## bare cubic TaN(100), distorted, H2 adsorbed, 1.54 nm² cell
r2SCAN+rVV10 results
remark: not checked against measurements; a structure isn't fully relaxed; the ideal slab's distortion is peculiar to this cell
E_ads of the molecule (negative = bound): -0.19 eV

## gas-phase DEA reaction NiClBr + e⁻ → NiCl + Br⁻
PBE0-D3(BJ)//ωB97X-D3(BJ) results
remark: not checked against measurements
0 K thermochemical limit for the reaction: 0.11 eV

## gas-phase dissociative electron attachment e⁻ + AlMe2Cl → AlMeCl + CH3⁻
r2SCAN-D4//ωB97X-D3(BJ) results
remark: not checked against measurements
0 K thermochemical limit for the reaction: 3.39 eV

## neutral B atom interacting with a neutral As atom in vacuum, lowest electronic state found, relative to the separate atoms
scalar-relativistic r2SCAN results
remark: not checked against measurements
interatomic potential energy U(r) at r = 0.1 Å: 11470.1 eV
interatomic potential energy U(r) at r = 0.125 Å: 7942.0 eV
interatomic potential energy U(r) at r = 0.15 Å: 5734.4 eV
interatomic potential energy U(r) at r = 0.2 Å: 3258.2 eV
interatomic potential energy U(r) at r = 0.25 Å: 2033.2 eV
interatomic potential energy U(r) at r = 0.3 Å: 1369.7 eV

## pristine (-111) facet of m-ZrO2, recoil ejection of O from the surface, kick along the outward normal to the O atom, which has 2 O-Zr bonds to the surface and is outermost, 1.33 nm² cell at 0 K
r2SCAN+rVV10 on r2SCAN geometries results
remark: not checked against measurements
E_removal (neutral O to infinite separation, unrelaxed): 9.51 eV

## neutral Cs atom interacting with a neutral Ir atom in vacuum, lowest electronic state found, relative to the separate atoms
scalar-relativistic ωB97M-V results
remark: not checked against measurements; lacks spin-orbit coupling, which matters here
interatomic potential energy U(r) at r = 2 Å: 0.918 eV
interatomic potential energy U(r) at r = 2.2 Å: -0.717 eV
interatomic potential energy U(r) at r = 2.4 Å: -1.509 eV

## amorphous InGaZnO_x (In/Ga/Zn molar ratio 2/1/2), O atom (of those within 4 Å) whose 1s level changes most at an O vacancy (charge 0)
LAK with a full core hole on r2SCAN geometries results
remark: such values missed their lab check; a learned potential made the glass; some sites may ionize in a larger cell
shift of the intensity-weighted mean energy of the oxygen K-edge absorption from the same atom's defect-free value, averaged across 16 sites: -0.01 eV
O K-edge absorption centroid shift relative to the same atom without the defect, minimum over 16 sites: -0.33 eV
first-moment (centroid) shift ΔE of the O K-edge absorption versus the same atom in the defect-free host, highest of 16 sites: 0.20 eV
site-to-site variation in the centroid shift of the oxygen K-edge absorption spectrum (1σ, 16 sites): 0.15 eV
shift in the centre of gravity of the O K-edge absorption with respect to the same atom in the absence of the defect, mean across the 4 sites with 2 Ga and 1 Zn bonded neighbours: 0.03 eV
shift in the centre of gravity of the O K-edge absorption with respect to the same atom in the absence of the defect, mean across the 4 sites with 2 In and 2 Zn bonded neighbours: -0.05 eV

## Mg/Ta co-doped rocksalt GaN with 25% Mg and 12.5% Ta on the cation sites, stress-free, one quasi-random Ga30Mg12Ta6N48 cell
LDA results
remark: the same calculation in r2SCAN+rVV10 missed its lab check
relative energy with respect to the wurtzite phase: 341.2 meV per formula unit